Compound; Space group; Theory; Result; measured
ZrTiAl4; F-43m; r2SCAN; "average Zr Bader charge 0.94 e; average Ti Bader charge 0.90 e; average Al Bader charge -0.46 e"; -
Y2NiRhGa4; Amm2, #38; r2SCAN; "principal EFG component Vzz at the Ni site 3.09 ×10²¹ V/m²; quadrupole asymmetry parameter for nickel 0.59; Ni quadrupolar coupling constant CQ (absolute value) 12.1 MHz; highest Ni NQR frequency 6.39 MHz; principal EFG component Vzz at the Rh site -2.31 ×10²¹ V/m²; quadrupole asymmetry parameter for rhodium 0.92"; -
N-Nb2O5; C2/m; r2SCAN shifted to the HSE06 gap; "long-wavelength limit of the optical refractive index n∞ 2.16; ε∞ 4.65; real part of the complex refractive index at 589 nm 2.23; long-wavelength Δn 0.029; Δn(589 nm) 0.043; Abbe value 21"; Nb2O5 (B, C2/c): refractive index = 2.64 (at 632.8 nm)
BaVF6; P-1; r2SCAN+U; "n-type DOS effective mass 4.3 m0; effective conduction band density of states (300 K) 2.3e+20 cm^-3; energy of the next same-spin conduction band above the lowest conduction band 0.02 eV; energy separation to the opposite-spin conduction band minimum 0.75 eV; hole effective mass mh* 28 m0; DOS effective mass m*_DOS (holes) 14 m0"; -
MnAl; Pnma, #62; r2SCAN; "Mn atomic magnetic moment μ(Mn) 3.23 μ_B; Al atomic magnetic moment μ(Al) -0.12 μ_B"; MnAl (τ, P4/mmm): ordered moment = 1.94 μB (for Mn)
YFe2B6; Immm; r2SCAN; DOS at the Fermi level 0.23 per eV per atom; -
Ta6RhIr5; Immm, #71; r2SCAN; ρλ figure of merit along the worst transport axis 9.57 ×10⁻¹⁶ Ω m²; -
CaMg2WN4; Pmn21, #31; r2SCAN; B0 116 GPa; -